Computed values

| compound | system | method | remark | result |
|---|---|---|---|---|
| reaction Cu(dmap)* + H* → Cu* + Hdmap* on Cu(111) | Hdmap: 1-dimethylamino-2-propanol, dmap: 1-dimethylamino-2-propoxide | RPBE//rev-vdW-DF2 | this method puts whole depositions too far uphill | surface reaction energy ΔE, each adsorbate in its own cell 0.40 eV |
| Cl at the Σ = 9 (114)[1-10] symmetric tilt grain boundary in bcc Mo | interstitial solute, areal density 2.37 nm⁻² | PBEsol + Landauer transport | the same calculation in r2SCAN missed its lab check on pure metals' clean boundaries | excess specific resistance relative to the clean boundary 0.182 fΩ m²; specific resistance 1.02 fΩ m²; average electron reflection coefficient 56.5 %; areal Landauer conductance 0.5515 ×10¹⁵ S/m² |
| N in place of one Ni atom in the top plane of the ferromagnetic Ni(111) surface | nitrogen relaxes away from the ideal site | r²SCAN+rVV10 on rescaled rev-vdW-DF2 geometries | the same calculation in rev-vdW-DF2 missed its lab check on pure metals; metastable, as the impurity lies lower away from the site | ΔE for host + NH3(g) → host with N replacing one Ni + 3/2 H2(g) + Ni(s, ferromagnetic) 2.10 eV; energy change on moving the impurity to this site from an equivalent site 4.0 Å below the surface -0.94 eV |
| gaseous GeCl2(NH2)⁻ | singlet, anion of: amidodichlorogermanium | ωB97X-D3(BJ) | - | Hirshfeld charge on Ge 0.05 e; minimum Hirshfeld atomic charge q(Cl) -0.42 e; most positive Cl net atomic charge by Hirshfeld partitioning -0.37 e; amido ligand charge (Hirshfeld) -0.26 e |